Calculated properties

r2SCAN predicts that Y7Zn2Te2 (Imm2) has a states at the Fermi level per eV per atom of its element (Y 4d) of 0.92, a states at the Fermi level per eV per atom of its element (Zn 3d) of 0.017, a states at the Fermi level per eV per atom of its element (Te 5s) of 0.008 and a states at the Fermi level per eV per atom of its element (Te 5p) of 0.044.
r2SCAN predicts that PrFe4Sb12 (Im-3) has a states at the Fermi level per eV per atom of its element (Pr 5d) of 0.33, a states at the Fermi level per eV per atom of its element (Fe 3d) of 0.46, a states at the Fermi level per eV per atom of its element (Sb 5s) of 0.012 and a states at the Fermi level per eV per atom of its element (Sb 5p) of 0.093.
r2SCAN predicts that Y2Zr2N3 (C2/m) has a states at the Fermi level per eV per atom of its element (Y 4d) of 0.37, a states at the Fermi level per eV per atom of its element (Zr 4d) of 0.65 and a states at the Fermi level per eV per atom of its element (N 2p) of 0.057.
r2SCAN gives LaSn4 (Imma) a states at the Fermi level per eV per atom of its element (La 5d) of 0.41, a states at the Fermi level per eV per atom of its element (La 4f) of 0.14, a states at the Fermi level per eV per atom of its element (Sn 5s) of 0.051 and a states at the Fermi level per eV per atom of its element (Sn 5p) of 0.31.
r2SCAN gives LaCuZn (Pnma) a states at the Fermi level per eV per atom of its element (La 5d) of 1.00, a states at the Fermi level per eV per atom of its element (La 4f) of 0.10, a states at the Fermi level per eV per atom of its element (Cu 3d) of 0.079 and a states at the Fermi level per eV per atom of its element (Zn 3d) of 0.009.
r2SCAN predicts that Sr2CdZn4Sn3 (P-4m2) has a states at the Fermi level per eV per atom of its element (Sr 4d) of 0.33, a states at the Fermi level per eV per atom of its element (Cd 4d) of 0.009, a states at the Fermi level per eV per atom of its element (Zn 3d) of 0.009, a states at the Fermi level per eV per atom of its element (Sn 5s) of 0.025 and a states at the Fermi level per eV per atom of its element (Sn 5p) of 0.39.
r²SCAN+U gives Ag4NiF7 (P-1) a states at the Fermi level per eV per atom of its element (Ag 4d) of 0.86, a states at the Fermi level per eV per atom of its element (Ni 3d) of 0.087 and a states at the Fermi level per eV per atom of its element (F 2p) of 0.25.
r2SCAN gives TiMoGe (Pnma) a states at the Fermi level per eV per atom of its element (Ti 3d) of 0.71, a states at the Fermi level per eV per atom of its element (Mo 4d) of 0.52, a states at the Fermi level per eV per atom of its element (Ge 4s) of 0.007 and a states at the Fermi level per eV per atom of its element (Ge 4p) of 0.074.
r2SCAN predicts that Pd5Pt2Ga3 (C2/m) has a states at the Fermi level per eV per atom of its element (Pd 4d) of 0.22, a states at the Fermi level per eV per atom of its element (Pt 5d) of 0.21, a states at the Fermi level per eV per atom of its element (Ga 4s) of 0.068 and a states at the Fermi level per eV per atom of its element (Ga 4p) of 0.23.
r²SCAN+rVV10 predicts that AuGaTe3 (P-1) has a states at the Fermi level per eV per atom of its element (Au 5d) of 0.018, a states at the Fermi level per eV per atom of its element (Ga 4s) of 0.005, a states at the Fermi level per eV per atom of its element (Ga 4p) of 0.007, a states at the Fermi level per eV per atom of its element (Te 5s) of 0.002 and a states at the Fermi level per eV per atom of its element (Te 5p) of 0.052.
r2SCAN gives Sc2AuZn3 (Pmm2) a states at the Fermi level per eV per atom of its element (Sc 3d) of 0.93, a states at the Fermi level per eV per atom of its element (Au 5d) of 0.065 and a states at the Fermi level per eV per atom of its element (Zn 3d) of 0.010.
r2SCAN gives ZrIr3B2 (P6/mmm) a states at the Fermi level per eV per atom of its element (Zr 4d) of 0.49, a states at the Fermi level per eV per atom of its element (Ir 5d) of 0.38 and a states at the Fermi level per eV per atom of its element (B 2p) of 0.12.
r2SCAN predicts that Fe3CoAl4 (P4/mmm) has a states at the Fermi level per eV per atom of its element (Fe 3d) of 0.40, a states at the Fermi level per eV per atom of its element (Co 3d) of 0.17 and a states at the Fermi level per eV per atom of its element (Al 3p) of 0.073.
r2SCAN gives Ru4Al3Si (P4/mmm) a states at the Fermi level per eV per atom of its element (Ru 4d) of 1.04, a states at the Fermi level per eV per atom of its element (Al 3p) of 0.15 and a states at the Fermi level per eV per atom of its element (Si 3p) of 0.099.
r2SCAN gives Gd6H2C3O (C2/m) a states at the Fermi level per eV per atom of its element (Gd 5d) of 0.34, a states at the Fermi level per eV per atom of its element (Gd 4f) of 0.003, a states at the Fermi level per eV per atom of its element (H 1s) of 0.004, a states at the Fermi level per eV per atom of its element (C 2p) of 0.062 and a states at the Fermi level per eV per atom of its element (O 2p) of 0.040.
r2SCAN predicts that Rh9PdPt2 (P4/mmm) has a states at the Fermi level per eV per atom of its element (Rh 4d) of 1.53, a states at the Fermi level per eV per atom of its element (Pd 4d) of 1.02 and a states at the Fermi level per eV per atom of its element (Pt 5d) of 1.04.
r2SCAN gives HfTi3Al3 (P6_3/m) a states at the Fermi level per eV per atom of its element (Hf 5d) of 0.49, a states at the Fermi level per eV per atom of its element (Ti 3d) of 0.78 and a states at the Fermi level per eV per atom of its element (Al 3p) of 0.11.
r2SCAN predicts that TaNiRh2 (P4/mmm) has a states at the Fermi level per eV per atom of its element (Ta 5d) of 0.13, a states at the Fermi level per eV per atom of its element (Ni 3d) of 0.50 and a states at the Fermi level per eV per atom of its element (Rh 4d) of 0.37.
r2SCAN gives V2WB6 (P6/mmm) a states at the Fermi level per eV per atom of its element (V 3d) of 1.12, a states at the Fermi level per eV per atom of its element (W 5d) of 0.57 and a states at the Fermi level per eV per atom of its element (B 2p) of 0.092.
r2SCAN gives CaMgPd2Ge2 (P-3m1) a states at the Fermi level per eV per atom of its element (Ca 3d) of 0.39, a states at the Fermi level per eV per atom of its element (Pd 4d) of 0.25, a states at the Fermi level per eV per atom of its element (Ge 4s) of 0.029 and a states at the Fermi level per eV per atom of its element (Ge 4p) of 0.69.
r2SCAN predicts that Tb2Pt9Ge3 (C2/c) has a states at the Fermi level per eV per atom of its element (Tb 5d) of 0.27, a states at the Fermi level per eV per atom of its element (Pt 5d) of 0.28, a states at the Fermi level per eV per atom of its element (Ge 4s) of 0.067 and a states at the Fermi level per eV per atom of its element (Ge 4p) of 0.28.
r²SCAN+rVV10 gives YbTc2O8 (P-3m1) a states at the Fermi level per eV per atom of its element (Yb 5d) of 0.083, a states at the Fermi level per eV per atom of its element (Yb 4f) of 2.67, a states at the Fermi level per eV per atom of its element (Tc 4d) of 0.33 and a states at the Fermi level per eV per atom of its element (O 2p) of 0.064.
r2SCAN gives SrPt2In5 (Immm) a states at the Fermi level per eV per atom of its element (Sr 4d) of 0.23, a states at the Fermi level per eV per atom of its element (Pt 5d) of 0.17, a states at the Fermi level per eV per atom of its element (In 5s) of 0.042 and a states at the Fermi level per eV per atom of its element (In 5p) of 0.24.
r²SCAN+rVV10 predicts that HfTe5 (Cmcm) has a states at the Fermi level per eV per atom of its element (Hf 5d) of 0.012, a states at the Fermi level per eV per atom of its element (Te 5s) of 0.002 and a states at the Fermi level per eV per atom of its element (Te 5p) of 0.035.
r2SCAN gives Mg4Ru5P2 (Pbam) a states at the Fermi level per eV per atom of its element (Ru 4d) of 0.81 and a states at the Fermi level per eV per atom of its element (P 3p) of 0.17.
r2SCAN gives CuMn10N8 (C2/m) a states at the Fermi level per eV per atom of its element (Cu 3d) of 0.098, a states at the Fermi level per eV per atom of its element (Mn 3d) of 0.29 and a states at the Fermi level per eV per atom of its element (N 2p) of 0.12.
r2SCAN predicts that Rh2CuSn4 (R-3m) has a states at the Fermi level per eV per atom of its element (Rh 4d) of 0.41, a states at the Fermi level per eV per atom of its element (Cu 3d) of 0.11, a states at the Fermi level per eV per atom of its element (Sn 5s) of 0.057 and a states at the Fermi level per eV per atom of its element (Sn 5p) of 0.33.
r2SCAN gives Ag2V3SbS6 (Amm2) a states at the Fermi level per eV per atom of its element (Ag 4d) of 0.21, a states at the Fermi level per eV per atom of its element (V 3d) of 1.22, a states at the Fermi level per eV per atom of its element (Sb 5s) of 0.031, a states at the Fermi level per eV per atom of its element (Sb 5p) of 1.08 and a states at the Fermi level per eV per atom of its element (S 3p) of 0.17.
r2SCAN predicts that SrScMgPt2 (I-4m2) has a states at the Fermi level per eV per atom of its element (Sr 4d) of 0.32, a states at the Fermi level per eV per atom of its element (Sc 3d) of 0.69 and a states at the Fermi level per eV per atom of its element (Pt 5d) of 0.10.
r2SCAN gives NbFe4In (F-43m) a states at the Fermi level per eV per atom of its element (Nb 4d) of 0.58, a states at the Fermi level per eV per atom of its element (Fe 3d) of 0.33, a states at the Fermi level per eV per atom of its element (In 5s) of 0.021 and a states at the Fermi level per eV per atom of its element (In 5p) of 0.31.
r2SCAN predicts that Ta2NbFe3 (P4/mmm) has a states at the Fermi level per eV per atom of its element (Ta 5d) of 0.59, a states at the Fermi level per eV per atom of its element (Nb 4d) of 0.79 and a states at the Fermi level per eV per atom of its element (Fe 3d) of 0.49.
r2SCAN predicts that Sc10In3Bi3 (P-62m) has a states at the Fermi level per eV per atom of its element (Sc 3d) of 0.65, a states at the Fermi level per eV per atom of its element (In 5s) of 0.004, a states at the Fermi level per eV per atom of its element (In 5p) of 0.14, a states at the Fermi level per eV per atom of its element (Bi 6s) of 0.006 and a states at the Fermi level per eV per atom of its element (Bi 6p) of 0.047.